First-principles data

[DFT (LDA)] TiZr₃O₈ (#38), at 12 GPa (remark: doubtful): hole effective mass (harmonic mean over directions) = 1.686 m₀
[DFT-PBEsol] Sn3SiC4 (P-43m): hole effective mass (harmonic mean over directions) = 0.496 m₀
[DFT (LDA)] VNaSeS (#187) (remark: doubtful: the gap is so narrow that the bands may be inverted): hole effective mass (harmonic mean over directions) = 0.974 m₀
[WC] cubic double perovskite barium zinc tungstate, +2.4% uniaxial strain along [110]: hole effective mass (harmonic mean over directions) = 1.520 m₀, strain energy = 3.980 meV atom⁻¹, σ_uniaxial (tensile > 0) = 3.908 GPa
[DFT-PBE] In₂Na₂GeS₆ (#9), +2.25% uniaxial strain along [100], other dimensions held (remark: doubtful): hole effective mass (harmonic mean over directions) = 1.326 m₀
[DFT-PBE] AlGaIn₂O₆ (#8), +0.5% biaxial strain in the (100) plane (remark: doubtful): hole effective mass (harmonic mean over directions) = 3.711 m₀
[r2SCAN+D3(BJ)] Al₃PAs₂ (#156), on the lattice of Ga3PAs2: hole effective mass (harmonic mean over directions) = 0.292 m₀
[DFT (LDA)] ZnCdSiO₄ (#74) (remark: doubtful): hole effective mass (harmonic mean over directions) = 1.201 m₀